Calculated properties

wolframite-type ScTaO4; PBEsol (remark: doubtful); electron effective mass: 1.77 m_e
BaPdO3 (space group No. 194); BEEF-vdW; electron effective mass: 1.18 m_e